ordered CsNiCl₁.₅I₁.₅ (Cm); CHGNet 0.3.0+D3(BJ) (machine-learned potential) (remark: doubtful); volume 31 Å³/atom
SnVS₄ (P2/m), -1.5% biaxial strain in the (100) plane; PBE+D3(BJ) (remark: not the ground state); longest distance from V to its first shell of neighbours 2.382 Å; strain normal to the (100) plane 1.581 %
NbVCSi (R3m); PET-OMAD-S (machine-learned potential); energy of formation -0.5 eV/atom
Ti₂Ba₃O₇ (Fmm2); DFT (PBEsol); volume 14 Å³/atom